Simulation summary

We ran r2SCAN on a Zn atom (bonded to 4 O at 1.87 to 2.14 Å) in a-InGaZnO$_{4}$ (no defects, quench #3) (remark: such values missed their lab check; a learned potential made the glass) and found that its ⁶⁷Zn quadrupole coupling constant (C_Q) is -26.0 MHz and its quadrupolar asymmetry is 0.83.
We ran HSE06 on r2SCAN geometries on a Zn atom (bonded to 4 O at 1.91 to 2.03 Å) in amorphous indium-zinc oxide (1:3 In:Zn) (no defects, quench #3) (remark: such values missed their lab check; a learned potential made the glass) and found that its ⁶⁷Zn quadrupole coupling constant (C_Q) is 15.8 MHz.
We ran LAK on r2SCAN geometries on a Zn atom (bonded to 5 O; 3.59 Å from the defect) at interstitial H (charge -1; as H on metal; nearest metals In at 1.8 Å, In at 2.1 Å, In at 2.9 Å, In at 2.9 Å and In at 3.2 Å) in amorphous oxide with a metal composition of In:Ga:Zn = 10:1:1 (remark: such values missed their lab check; a learned potential made the glass; usually not the lowest form at this charge) and found that its ⁶⁷Zn quadrupole coupling constant (C_Q) is 22.2 MHz.
We ran r2SCAN with semicore states on a Zn atom (bonded to 4 O at 1.91 to 2.00 Å) in amorphous oxide with a metal composition of In:Ga:Zn = 1:1:4 (no defects, quench #1) (remark: such values missed their lab check; a learned potential made the glass) and found that its ⁶⁷Zn quadrupole coupling constant (C_Q) is -14.0 MHz.